Calculated properties

compound & case & functional & length of the Cu-O bond to the dissociating ligand before dissociation [angstrom] & sum of Wiberg-Mayer bond orders to the leaving ligand & net charge on the dissociating ligand in the undissociated reactant from Bader analysis [e] & ΔE_elec for dissociation into unrelaxed fragments [kJ/mol] \\
\hline
gas-phase reaction Cu(hfac) → Cu + hfac & hfac: hexafluoroacetylacetonato & PBE0-D3(BJ) & 1.897 & 0.55 & -0.74 & 395 \\